Simulation summary

Calculations on an O atom (bonded to 2 In and 1 Ga at 1.81 to 2.17 Å) in amorphous InGaZnO$_{4}$ cooled from the melt at 3 K/ps (no defects, quench #6) with HSE06 on r2SCAN geometries (remark: such values missed their lab check; a learned potential made the glass) yield a ¹⁷O C_Q of 4.24 MHz.
Calculations on an O atom (bonded to 3 In and 1 Ga; 2.68 Å from the defect) at an O vacancy (charge 0; the missing O was bonded to 3 In and 1 Ga; nearest metals Ga at 1.6 Å, In at 1.8 Å, In at 2.6 Å, In at 2.7 Å and Ga at 3.2 Å) in amorphous indium gallium zinc oxide with an atomic ratio of In:Ga:Zn = 1:4:1 with HSE06 on r2SCAN geometries (remark: such values missed their lab check; a learned potential made the glass) yield a ¹⁷O C_Q of 1.71 MHz.